Simulation summary

crystal & system & theory & remark & minimum removal energy over the sites sampled, any ligands coming from the surface [eV] \\
\hline
restructured clean m-ZrO$_2$(001) after substituting 2 F for each of 5.6 O atoms per nm² & removal of one surface atom as ZrF4(g), 1.07 nm² supercell & RPBE//r2SCAN+rVV10 & not checked against measurements; an upper bound & 1.81 \\
fluorinated α-Al$_2$O$_3$(0001) (15.3 bridging F/nm²) after adsorption of 2.9 HF/nm² & removal of one surface atom as H2O(g), 1.37 nm² supercell & RPBE//r2SCAN+rVV10 & not checked against measurements; a rebuilt layer, which a real surface needn't reach; an upper bound & 0.59 \\
F/HfN(100) with 1.2 F atoms nm⁻² adsorbed on the originally clean surface & removal of one surface atom as HfF(g), 0.81 nm² supercell & RPBE//r2SCAN+rVV10 & not checked against measurements; an upper bound & 6.77 \\
H-passivated Si(110) (one H per top Si atom) in which 4.8 H/nm² have been swapped for I & removal of one surface atom as SiI2(g), 1.25 nm² supercell & rev-vdW-DF2//r2SCAN+rVV10 & not checked against measurements; an upper bound & 3.97 \\
0.9 S/nm² adsorbed on the initially bare 4H-SiC (11$\bar{2}$0) surface & removal of one surface atom as Si(g), 1.07 nm² supercell & HSE06//r2SCAN+rVV10 & not checked against measurements; an upper bound & 7.93 \\
I/InP(110) with 4.1 I atoms nm⁻² adsorbed on the originally clean surface & removal of one surface atom as PI3(g), 1.47 nm² supercell & rev-vdW-DF2//r2SCAN+rVV10 & not checked against measurements; a rebuilt layer, which a real surface needn't reach; an upper bound & 5.55 \\
initially bare Rh(111), after adsorbing 1.3 Br per nm² & removal of one surface atom as Rh(g), 0.75 nm² cell & r2SCAN+rVV10 & not checked against measurements; an upper bound; its electronic state is in doubt; r2SCAN+rVV10's magnetism here may be an artefact & 7.08 \\
(100)-(2×1) Si$_{0.5}$Ge$_{0.5}$ with a single H on each dimer atom, having adsorbed 3.3 HCl per nm² & removal of one surface atom as GeH2(g), 1.23 nm² supercell & HSE06//r2SCAN+rVV10 & not checked against measurements; a rebuilt layer, which a real surface needn't reach; an upper bound; one random arrangement of the alloy & 2.67 \\
clean (100) surface of cubic TaN after uptake of 20.8 F atoms/nm² & removal of one surface atom as TaF5(g), 0.77 nm² supercell & r2SCAN+rVV10 & not checked against measurements; a rebuilt layer, which a real surface needn't reach; an upper bound; r2SCAN+rVV10's magnetism here may be an artefact; the slab may be too thin; the starting surface has a lower form & 3.65 \\
α-cristobalite SiO$_2$(101), reconstructed and bearing NH$_2$, with 2.5 HF nm⁻² adsorbed & removal of one surface atom as H2O(g), 1.63 nm² supercell & RPBE//r2SCAN+rVV10 & not checked against measurements; an upper bound; the surface is metastable, as it has a lower form & 4.68 \\
W(100) slab, initially bare, with F surface coverage of 5.0 atoms per square nanometre & removal of one surface atom as WF4(g), 0.80 nm² supercell & rev-vdW-DF2//r2SCAN+rVV10 & not checked against measurements; an upper bound; r2SCAN+rVV10's magnetism here may be an artefact & 7.76 \\
Ru(10$\bar{1}$0) slab, initially bare, with Cl surface coverage of 6.5 atoms per square nanometre & removal of one surface atom as RuCl4(g), 0.92 nm² supercell & RPBE//r2SCAN+rVV10 & not checked against measurements; an upper bound; its electronic state is in doubt; r2SCAN+rVV10's magnetism here may be an artefact & 6.25 \\
H-passivated Ge(110) (one H per top Ge atom) in which 6.6 H/nm² have been swapped for Br & removal of one surface atom as GeBr2(g), 1.36 nm² supercell & rev-vdW-DF2//r2SCAN+rVV10 & not checked against measurements; an upper bound & 1.78 \\
F/ZrN(100) with 4.8 F atoms nm⁻² adsorbed on the originally clean surface & removal of one surface atom as ZrF4(g), 0.84 nm² supercell & r2SCAN+rVV10 & not checked against measurements; an upper bound & 5.71 \\
GaN(10$\bar{1}$0) slab with 4.1 HBr per nm² adsorbed on its originally bare surface & removal of one surface atom as GaBr3(g), 0.99 nm² supercell & rev-vdW-DF2//r2SCAN+rVV10 & not checked against measurements; an upper bound & 8.19 \\
N-covered (15.3 per nm²) rearranged C54-TiSi$_2$(001), starting from the bare surface & removal of one surface atom as Ti(g), 1.57 nm² supercell & r2SCAN+rVV10 & not checked against measurements; a rebuilt layer, which a real surface needn't reach; an upper bound & 7.70 \\
initially adsorbate-free monoclinic WO$_3$(001) after uptake of 3.7 HF per nm² & removal of one surface atom as H2O(g), 1.08 nm² supercell & rev-vdW-DF2//r2SCAN+rVV10 & not checked against measurements; an upper bound & 1.20 \\
Ag(100) slab, initially bare, with O surface coverage of 6.0 atoms per square nanometre & removal of one surface atom as Ag(g), 1.33 nm² supercell & rev-vdW-DF2//r2SCAN+rVV10 & not checked against measurements; an upper bound & 2.86 \\
diamond(111), with one H on each top C atom, after replacing 4.6 H per nm² by Cl & removal of one surface atom as CCl2(g), 0.88 nm² cell & HSE06//r2SCAN+rVV10 & not checked against measurements; an upper bound & 10.04 \\
F/GaAs(110) with 8.9 F atoms nm⁻² adsorbed on the originally clean surface & removal of one surface atom as AsF3(g), 1.35 nm² supercell & RPBE//r2SCAN+rVV10 & not checked against measurements; a rebuilt layer, which a real surface needn't reach; an upper bound & 2.21 \\
Co(0001) slab, initially bare, with H surface coverage of 19.0 atoms per square nanometre & removal of one surface atom as Co(g), 0.63 nm² supercell & r2SCAN+rVV10 & not checked against measurements; an upper bound & 6.30 \\
rearranged OH-terminated amorphous Ta$_2$O$_5$ after adsorption of 3.1 HCl/nm² & removal of one surface atom as H2O(g), 1.27 nm² supercell & r2SCAN+rVV10 & not checked against measurements; an upper bound; one patch of a glass that a learned potential made; the starting surface has a lower form & 0.83 \\
initially bare β-Si3N4(10-10), after replacing 4.5 N per nm² by 3 Br each & removal of one surface atom as SiBr4(g), 1.32 nm² cell & rev-vdW-DF2//r2SCAN+rVV10 & not checked against measurements; a rebuilt layer, which a real surface needn't reach; an upper bound & 3.75 \\
Br-substituted rutile SnO$_2$(110) (initially bare, 7.0 O/nm² replaced, 2 Br per O) & removal of one surface atom as SnBr4(g), 1.29 nm² supercell & rev-vdW-DF2//r2SCAN+rVV10 & not checked against measurements; a rebuilt layer, which a real surface needn't reach; an upper bound; sensitive to the slab's thickness & 1.19 \\
restructured, hydroxylated tetragonal-phase SrTiO$_3$(001) slab, SrO-terminated, with OH bridging pairs of Sr and lattice OH, 6.6 OH per square nanometre swapped for Cl & removal of one surface atom as SrCl2(g), 1.21 nm² supercell & RPBE//r2SCAN+rVV10 & not checked against measurements; a rebuilt layer, which a real surface needn't reach; an upper bound & 2.47 \\
Ir(111) slab, initially bare, with O surface coverage of 15.7 atoms per square nanometre & removal of one surface atom as IrO2(g), 0.76 nm² supercell & r2SCAN+rVV10 & not checked against measurements; a rebuilt layer, which a real surface needn't reach; an upper bound & 3.95 \\
otherwise bare anatase TiO$_2$(001) slab carrying 3.1 adsorbed HBr per nm² & removal of one surface atom as H2O(g), 1.28 nm² supercell & rev-vdW-DF2//r2SCAN+rVV10 & not checked against measurements; a rebuilt layer, which a real surface needn't reach; an upper bound; the starting surface has a lower form & 0.98 \\
Nb(110) slab, initially bare, with O surface coverage of 13.0 atoms per square nanometre & removal of one surface atom as Nb(g), 0.92 nm² supercell & rev-vdW-DF2//r2SCAN+rVV10 & not checked against measurements; an upper bound & 7.32 \\
initially bare Al(100), after adsorbing 6.3 I per nm² & removal of one surface atom as AlI3(g), 1.27 nm² cell & r2SCAN+rVV10 & not checked against measurements; a rebuilt layer, which a real surface needn't reach; an upper bound & 2.60 \\
(0001)-oriented AlN with OH (θ = 0.75) and H$_2$O (θ = 0.25) preadsorbed on separate top Al atoms, plus HCl adsorbed at an areal density of 1.0 × 10¹⁴ cm⁻² & removal of one surface atom as NH3(g), 1.00 nm² supercell & r2SCAN+rVV10 & not checked against measurements; a rebuilt layer, which a real surface needn't reach; an upper bound; the polar slab has an unscreened field; the starting surface has a lower form & 1.08 \\
HF-adsorbed fluorinated m-HfO$_2$($\bar{1}$11) (rearranged, with surface F, 6.1 HF/nm²) & removal of one surface atom as HfF4(g), 1.31 nm² supercell & RPBE//r2SCAN+rVV10 & not checked against measurements; a rebuilt layer, which a real surface needn't reach; an upper bound & 0.94 \\
HCl/hexagonal La$_2$O$_3$(0001) at 11.6 HCl nm⁻², from the clean surface & removal of one surface atom as H2O(g), 1.20 nm² supercell & HSE06//r2SCAN+rVV10 & not checked against measurements; a rebuilt layer, which a real surface needn't reach; an upper bound & 1.07 \\